{"compound": "the aqueous cleavage of the Si-N bond of Si(NH2)3-NHSiH3 (a cluster model of silicon nitride) by water (helped by NH4⁺)", "system": "3 further explicit waters, etchant at 1 mol/L, associative path", "method": "ωB97M-V/SMD//B3LYP-D4", "remark": "this method missed its lab check; in ωB97M-V/SMD it lies below a neighboring minimum, so is no barrier from that side", "Gibbs energy of the third transition state relative to the separated reactants (H transfer, 25 °C) [kJ/mol]": -15.4}
{"compound": "aqueous cleavage of the B-N bond of B(OH)2-NHB(NH2)2 (a cluster model of boron nitride) by acid hydrolysis with H3O⁺", "system": "associative pathway, 3 additional explicit waters, etchant concentration 1 mol/L", "method": "PBE0-D3(BJ)/SMD//B3LYP-D4", "remark": "this method missed its lab check; in ωB97M-V/SMD it lies below a neighboring minimum, so is no barrier from that side", "Gibbs energy of the third transition state relative to the separated reactants (B-N breaks, 25 °C) [kJ/mol]": 11.1}